According to r2SCAN+rVV10, a neutral Pt antisite on the Pd site (site 3 of 7) in orthorhombic Cu1 Pd14 Pt1 (space group Amm2) (48-atom cell) has a DOS within ~0.4 eV of E_F of 1.554 states/eV per atom.

According to optB88-vdW, substitutional Ni on the Rh site in CsCl-type RhIn (12.5% Ni) has a DOS within ~0.4 eV of E_F of 0.540 states/eV per atom.

At the AM05 level, substitutional Hf on the vanadium site in tetragonal Rh1 V1 (space group P4/mmm) (1 in 16) shows a DOS within ~0.4 eV of E_F of 1.060 states/eV per atom.

At the LDA level, orthorhombic O5 Rh1 W1 (space group Pmma) shows a DOS within ~0.4 eV of E_F of 0.360 states/eV per atom and a max. atomic spin moment m_s of 0.000 μB.

At the HSE06 level, orthorhombic Cu1 Eu1 Ga2 (space group Cmcm) shows a DOS within ~0.4 eV of E_F of 0.348 states/eV per atom, a spin polarisation in the vicinity of the Fermi level of 1.13 % and a max. atomic spin moment m_s of 6.971 μB.

According to GGA-PBEsol, rhombohedral C1 Hf3 N6 Ti4 (space group R3m) has a DOS within ~0.4 eV of E_F of 0.347 states/eV per atom.

At the HSE06 level, a neutral Zr monovacancy (14-fold site) in orthorhombic Ir1 N1 Zr3 (space group Cmcm) (30-atom cell) shows a DOS within ~0.4 eV of E_F of 0.475 states/eV per atom.

At the TM level, a neutral Ta-on-Ti antisite in Ti2TaMoS8 (space group Imm2) (24-atom cell) shows a DOS within ~0.4 eV of E_F of 0.510 states/eV per atom.

According to LDA, SiTe (space group R-3m) (remark: doubtful) has a DOS within ~0.4 eV of E_F of 0.234 states/eV per atom.

At the AM05 level, Pt substituting for Ru (next to 5 Ni, 3 Ru and 6 Si) in RuNiSi (space group P3m1) (8.33% Pt) shows a DOS within ~0.4 eV of E_F of 0.607 states/eV per atom.

At the r2SCAN+SOC level, substitutional Si on the As site in tetragonal As1 La2 O2 P1 Pd2 (space group P4mm) (1 in 4) shows a DOS within ~0.4 eV of E_F of 0.356 states/eV per atom.

According to LAK, substitutional Ag on the Au site (5-fold site) in tetragonal Au3 Ba2 Ge1 Zn4 (space group P-4m2) (16.7% Ag) has a DOS within ~0.4 eV of E_F of 0.410 states/eV per atom.